Computed values

According to HSE06 hybrid DFT, Ti6Co2NiPd3 (Cmmm) has a volume of 14 Å³ per atom.
At the DFT-LDA level, Cs2BaCd2O4 (C2/m) shows a volume of 21 Å³ per atom.
According to DFT (PBEsol), the (110) surface of Pb7S3Se4 (C2/m) (8.3 Å film) has an ionization potential of 4.8 eV.
According to HISS, Li_i⁰ in Si5C3 (P3m1) (32-atom cell) has a density of states within about 0.4 eV of the Fermi level of 0.084 states/eV per atom.
According to HSE06 hybrid DFT, Ag_Mo (site 1 of 2) in δ-molybdenum mononitride (P6_3mc) (1 in 16) has a density of states within about 0.4 eV of the Fermi level of 0.253 states/eV per atom.
According to r2SCAN meta-GGA, Ga substituting for Fe (next to 4 Fe, 3 Ni and 5 Pt) in Fe5Pt4Ni4 (P-1) (1 in 10) has a substitution energy of -0.5 eV.
According to DFT (PBEsol), CoPt4Pd (P4/mmm) has a net moment of 0.5 μB per atom.
According to r2SCAN meta-GGA, Vac_P⁰ (site 3 of 5) in InGaAl3P5 (Cm) (30-atom cell) has a largest spin moment on one atom of 0.077 μB.
According to MVS, ZrTa2C3 (C2/c) has a density of states within about 0.4 eV of the Fermi level of 0.261 states/eV per atom.
According to DFT (PBEsol), I_Te in Cs2NaLiTe2 (P-4m2) (1 in 8) has a substitution energy of 0.7 eV.
According to LAK, Bi substituting for Mg (4-fold site) in RbMg4Sb3 (R-3m) (1 in 16) has a net spin moment of the cell of 1 μB and a largest spin moment on one atom of 0.403 μB.
At the DFT (PBEsol) level, a (100) slab of Ta2WMn (about 9 Å thick ({110} on the underlying cubic axes), with Cu for the outermost Mn) shows a work function of 4.7 eV.
At the r2SCAN meta-GGA level, Zn_Sn⁰ (site 1 of 3) in Ca2AgZn3Sn4 (P-4m2) (30-atom cell) shows a density of states within about 0.4 eV of the Fermi level of 0.275 states/eV per atom.
At the OFR2 level, Si_i⁰ in BaPd6Si4 (P-6m2) (33-atom cell, from the pure elements) (remark: doubtful: it includes the strain energy of another functional's geometry) shows a defect formation energy of 1.8 eV.
According to DFT-LDA, a neutral Se vacancy (next to 3 Sn) in TaSn3S4Se4 (P2/m) (24-atom cell) has a density of states within about 0.4 eV of the Fermi level of 0.285 states/eV per atom.
At the DFT (PBEsol) level, IrCo (I4_1/amd) shows a density of states within about 0.2 eV of the Fermi level of 1.234 states/eV per atom, a mean Fermi velocity of 3.789 10⁵ m/s, a spin polarisation near the Fermi level of -19.36 %, a shear modulus (Hill average) of 187.1 GPa, a Young's modulus (Hill average) of 468.1 GPa and an elastic constant C11 of 472.0 GPa.